Calculated properties

We ran a mean-field microkinetic model on optB88-vdW//rev-vdW-DF2 (worse than guessing on published processes) on thermal atomic layer deposition of TiSi2 from Ti(CH3)Cl3 followed by SiCl4 and then H2 on the Si/Ti-terminated (131) surface of C54-TiSi2 (indexed with a < b < c) (doses: 10 Pa for 2 s then 100 Pa for 10 s then 100 Pa for 10 s, with 5 s purges) (remark: this model missed its lab check; growth from the precursor alone may be false; the model has no sink for the precursor's carbon, so any that stays limits growth; saturation is unsure, as dense layers rebuild the surface; no growth of TiSi2, with solid C favoured; that may be false, as this functional puts deposition too far uphill; not yet steady) and found that its net GPC (Si, 200 °C) is -0.0055 atoms/nm² and its net GPC (Ti, 200 °C) is 0.00 atoms/nm².